Computed values

## solute P at the Σ9 (111)/(-1-15) asymmetric grain boundary ([1-10] tilt axis) in fcc copper, one impurity atom per 1.00 nm²
r²SCAN results
remark: not checked against measurements
surface binding energy of the solute relative to a substitutional site in bulk Cu, negative for binding, at the most stable site on either fracture surface: -1.28 eV